Calculated properties

The complex formed by a Ca atom occupying a Zr lattice site and a Ta atom occupying a Zr lattice site in monoclinic zirconium oxide (space group P21/c) (charge 0, spin 1/2, about C1 symmetry, nucleus: Zr with 7 O at 2.04 to 2.27 Å, 2.13 Å from the atom with the most spin) was studied in r2SCAN on HSE06 geometries (remark: this charge is never the stable one), where its CQ(⁹¹Zr) equals -12.5 MHz and its integrated spin magnetization in the atom's Voronoi volume equals -0.016 electrons. The complex formed by a Zr atom occupying an Al lattice site and a N vacancy in w-aluminium nitride (charge -1, spin 1/2, about Cs symmetry, nucleus: Zr with 4 N at 2.12 to 2.86 Å, part of the defect and with the most spin) was studied in DD-PBE0 on HSE06 geometries (remark: not checked against measurements), where its CQ(⁹¹Zr) equals -11.4 MHz.